Hf3SnCN [P-3m1] was studied in r2SCAN meta-GGA, where its Hf 5d projected DOS at the Fermi level (states/eV per Hf atom) equals 0.28, its Sn 5s projected DOS at the Fermi level (states/eV per Sn atom) equals 0.019, its Sn 5p projected DOS at the Fermi level (states/eV per Sn atom) equals 0.13, its C 2p projected DOS at the Fermi level (states/eV per C atom) equals 0.043 and its N 2p projected DOS at the Fermi level (states/eV per N atom) equals 0.064.
MnPtSe4 [P2/m, monoclinic] was studied in HSE06 hybrid DFT, where its calculated band gap equals 0.00 eV.
Within r2SCAN shifted to the HSE06 gap, LiCa2Zn2P3 [P63/mmc] is found to have a calculated excess of the optical onset over the energy gap of 0.90 eV, a photon energy at which the direct absorption coefficient reaches 10 μm⁻¹ of 3.00 eV, a direct optical absorption coefficient α at λ = 589 nm of 0.53 per μm and a η_max of an ideal 0.5 μm thick solar cell (direct transitions only) of 12.3 %.
Within r2SCAN meta-GGA, Ge3Se4 [C2/m, monoclinic] is found to have a C46 of 6.8 GPa.
ordered W0.25Mo0.75 [Immm, orthorhombic] was studied in r2SCAN meta-GGA, where its C11 equals 509 GPa, its C12 equals 175 GPa, its C13 equals 173 GPa, its C22 equals 457 GPa, its C23 equals 222 GPa and its C33 equals 456 GPa.
Within r2SCAN meta-GGA, V4Rh4Ir5 [I4/m] is found to have an electric field gradient Vzz at V of -0.76 ×10²¹ V/m², an asymmetry parameter of the electric field gradient at V of 0.55, a V NQCC (absolute value) of 0.960 MHz, a highest NQR transition frequency for V of 0.199 MHz, an electric field gradient Vzz at Rh of -2.39 ×10²¹ V/m² and an asymmetry parameter of the electric field gradient at Rh of 0.46.
Within r2SCAN meta-GGA, Rh4Ir3Zn [C2/m, monoclinic] is found to have an average Bader charge of Rh of -0.01 e, an average Bader charge of Ir of -0.16 e and an average Bader charge of Zn of 0.54 e.
Na3SnCl6 [R3] was studied in HSE06 hybrid DFT, where its calculated minimum direct band gap equals 1.05 eV and its calculated Eg (with SOC) equals 0.97 eV.
Y4Mg3Fe [P4/mmm, tetragonal] was studied in r2SCAN meta-GGA, where its electric field gradient Vzz at Fe equals 7.76 ×10²¹ V/m² and its asymmetry parameter of the electric field gradient at Fe equals 0.00.
Within r2SCAN meta-GGA, Ti8C4O3 [C2/m, monoclinic] is found to have a reflectance at 450 nm of 39 %, a reflectance at 550 nm of 50 %, a reflectance at 633 nm of 55 % and a reflectance at 650 nm of 56 %.
K2FeVS4 [Fddd] was studied in r2SCAN+rVV10, where its electron DOS effective mass equals 6.3 m_e, its NC (300 K) equals 3.9e+20 cm⁻³, its separation between the lowest conduction band and the next one of the same spin equals 0.00 eV, its effective hole mass equals 12 m_e, its mdh* equals 16 m_e and its effective density of states at the valence band edge at 300 K equals 1.6e+21 cm⁻³.
Sc5SbS4 [Immm, orthorhombic] was studied in r2SCAN meta-GGA, where its C44 equals 35.4 GPa, its C55 equals 95.3 GPa and its C66 equals 34.9 GPa.